Crystal & Symmetry & System & Method & Remark & Result \\
\hline
bixbyite In2O3 & Ia-3 & Mo on In's site next to interstitial H, on the In site with 6 O neighbours at a mean 2.19 Å, net spin 1 μB at charge +3 and 2 μB at charge +2 & r2SCAN meta-GGA & the pair isn't bound at some charges; such energies were too low in their lab check & E$_{abs}$ for electron photoemission to the conduction band from q = +2 (vertical) 1.17 eV \\
amorphous gallium zinc oxide with an atomic Ga:Zn ratio of 1:2 & - & Ga atom (with a share of the trapped electrons; neighbours O at 1.88, 1.95 and 1.97 Å; nearest metal Zn at 2.40 Å; 5.83 Å from the defect) at interstitial H (charge -1; as a hydroxyl; nearest metals Zn at 2.2 Å, Zn at 2.4 Å, Zn at 2.5 Å, Zn at 2.6 Å and Zn at 2.7 Å) & r2SCAN meta-GGA & a learned potential made the glass; metals trap two of the electrons, and in HSE06 such forms are almost never as stable as charge +1; includes a lasting rearrangement of the glass & s-electron gain inside the atomic sphere vs. the same atom with no defect 0.15 \\
oxygen vacancy with incorporated nitrogen near the interface between amorphous HfO$_{2}$ and the amorphous SiO$_{2}$ beneath it & - & 2.7 Å into the amorphous HfO2 from interface 1 & HISS & one site in one model; a metastable level in HSE06; the defect moves or rebonds away from this site; includes a wider rearrangement of the stack; the same calculation in HSE06 missed its lab check & thermodynamic charge-state transition energy (+3/+2) measured from the valence band top of amorphous HfO$_{2}$ 2.25 eV; thermodynamic charge-state transition energy (+2/+1) measured from the valence band top of amorphous HfO$_{2}$ 1.91 eV \\
amorphous indium gallium oxide with an atomic In:Ga ratio of 1:5 & - & In atom (bonded to 5 O; 2.56 Å from the defect) at interstitial H (charge +1; as a hydroxyl; nearest metals Ga at 2.4 Å, In at 2.6 Å, Ga at 2.7 Å, Ga at 2.9 Å and Ga at 3.0 Å) & HSE06 on r²SCAN geometries & such values missed their lab check, which had only other elements; a learned potential made the glass & ¹¹⁵In C_Q 193 MHz \\
reaction Ni(dmap)2* → Ni(dmap)* + dmap* on Al/Ni-terminated NiAl(110) precovered with 1.2 dmap per nm² & - & 1.64 nm² cell, dmap: 1-dimethylamino-2-propoxide & optB88-vdW//rev-vdW-DF2 & the same calculation in rev-vdW-DF2 missed its lab check on clean surfaces' barriers; the layer has a lower arrangement that the search missed; the search may have missed a lower arrangement of the layer; the clean surface was searched harder than the layer; DFT didn't follow the whole path; the clean surface's value is doubtful; it binds differently on the clean surface & coverage-induced shift of the transition-state energy from its clean-surface value, both relative to the gas phase -0.32 eV \\
MgZnO2 (Pmc21) with Ce on 6.25% of the Mg sites (1.3×10²¹ cm⁻³) & - & ordered alloy, periodic array of neutral dopants, at the undoped r2SCAN lattice, no spin-orbit coupling & r2SCAN meta-GGA & not checked against measurements; dopant states pin the Fermi level, so the carrier count is an estimate & Ce character at the bottom of the conduction band 3.4 %; conduction band edge spin splitting (minority minus majority) 0.016 eV \\
aqueous-phase scission of the tin–oxygen bond in Sn(OH)-OSnOH (a molecular model for SnO) by the F⁻ ion & - & 3 further explicit waters, etchant at 1 mol/L, a path on which the metal first binds the new group & ωB97M-V/SMD//B3LYP-D4 & this method missed its lab check; includes the metal's uptake of water; the metal may hold too few waters; forms with a further bridge, which can be much lower, were left out & E$_{el}$(reactant complex) − E$_{el}$(separated reactants) -129.1 kJ/mol; electronic energy of TS1 (Sn–F bond formation) relative to the isolated reactants -109.3 kJ/mol; relative electronic energy of the intermediate with the bond uncleaved and a new ligand other than water at the metal center (separated reactants = 0) -153.0 kJ/mol; electronic energy of the tin–oxygen bond cleavage transition state (TS2) referenced to the infinitely separated reactants -125.6 kJ/mol; ΔE$_{el}$(separated reactants → product complex) -132.3 kJ/mol \\
reaction Mo(acac)3* → Mo(acac)2* + acac* on Mo(110) precovered with 1.1 acac per nm² & - & 1.75 nm² cell, acac: acetylacetonate & optB88-vdW//rev-vdW-DF2 & the same calculation in rev-vdW-DF2 missed its lab check on clean surfaces' barriers; the layer rearranges into a higher form than its reference, and a lower one may exist; the barrier may be far too high, as the path may not begin at the reactant's lowest pose; close to its periodic image, so may depend on the cell's size; the search may have missed a lower arrangement of the layer; no saddle, and the path may rise further & forward barrier on the proposed reaction coordinate, measured from the adsorbed reactant 0.53 eV \\